DFT results

[DFT (PBE)] Bi₃Ge (space group Cm): mean distance from the Ge site to its 3 nearest neighbours = 2.943 Å